r²SCAN with HSE06 band edges gives the point defect P_As in ordered AlSb0.125As0.875 (F-43m, cubic) (an ordered alloy, on the 24g site with 4 Al neighbours at a mean 2.47 Å) an only thermodynamically stable charge state of 0.00 e.